Simulation summary

According to DFT (r2SCAN), AgCaF5 (P-1, no. 2) (remark: the crystal is unstable) has a F2 release energy of 0.55 eV per molecule.